orthorhombic Ca$_{5}$LiSnZn$_{5}$ [Imm2, orthorhombic] was studied in SG4, where its cell volume per atom equals 22.8 Å³ per atom.